Simulation summary

[GGA-PBEsol] Cs3FI2 in P-3m1: formation energy = -1.97 eV per atom
[HSE] HfMo3 in No. 123: formation energy = 0.06 eV per atom
[GGA-PBEsol] CdGeAs2 in P-4m2: formation energy = 0.01 eV per atom; vs lab value: CdGeAs2 (I-42d): formation enthalpy -64.8 kJ/mol
[PET-MAD-S 1.6 (machine-learned potential)] Ta3Te4 in No. 176: formation energy = -0.39 eV per atom
[HSE] ScZr2N3 in No. 164: formation energy = -1.95 eV per atom
[HSE] Li3IrO4 in No. 65 (remark: not the ground state): formation energy = -1.52 eV per atom
[LAK] Hf2NbTiN4 in No. 25 (remark: doubtful: it includes the strain energy of another functional's geometry): formation energy = -1.64 eV per atom
[PET-OMat-S (machine-learned potential)] LaAg3Zn in Cm: formation energy = -0.24 eV per atom